Calculated properties

At the MS0 level, a thin (100)-oriented layer of V2WSi2 (about 10 Å thick, orientation given in the ordered crystal's axes, with tantalum in place of the outermost vanadium) shows an average DOS within approximately ±0.2 eV of the Fermi level of 0.569 states/eV per atom.